an optimally tuned hybrid (PBE-based) predicts that ZnSn3O7 (space group P-1) has an optimally tuned αSR of 26.3 % and a spread Ω of the Wannier function used in the optimal tuning of 0.89 Å².
HSE06 predicts that Sn2GeI6 (space group Fddd, orthorhombic) has a computed energy band gap of 2.26 eV.